First-principles data

We ran mBEEF on Au_Ag in Mg13Ag2 [No. 2] (1 in 6) and found that its density of states within about 0.4 eV of the Fermi level is 0.333 states/eV per atom.

When neutral H_i in Zr4GeP2 [No. 11] (28-atom cell) is calculated with r²SCAN+rVV10, the density of states within about 0.4 eV of the Fermi level is 0.421 states/eV per atom.

When Cd_Mg in MgScPt [No. 157] (1 in 9) is calculated with hybrid DFT (HSE06), the density of states within about 0.4 eV of the Fermi level is 0.566 states/eV per atom.

When neutral Vac_Y (14-fold site) in Y3RhZn2 [No. 123] (24-atom cell) is calculated with MS1, the density of states within about 0.4 eV of the Fermi level is 0.663 states/eV per atom.